* AlCu$_{2}$GaS$_{4}$ in I$\bar{4}$, temperature: 300: Boltzmann equation in r2SCAN orientationally averaged κ$_{lat}$ at room temperature from r2SCAN 8.3 W m-1 K-1, lattice contribution to the thermal conductivity along the least conducting axis at room temperature, calculated by solving the BTE with the r²SCAN functional 8.09 W m-1 K-1, κ$_{L}$,max/κ$_{L}$,min at room temperature (r2SCAN, BTE) 1.03, mean relative phonon linewidth at room temperature (BTE, r2SCAN) 2.7 %, fractional contribution of intermode tunnelling to κ$_{ph}$ at room temperature from the phonon Boltzmann equation in r2SCAN 1 %
* IrSSb in Pmn2$_{1}$, temperature: 300: Boltzmann equation in r2SCAN orientationally averaged κ$_{lat}$ at room temperature from r2SCAN 27.1 W m-1 K-1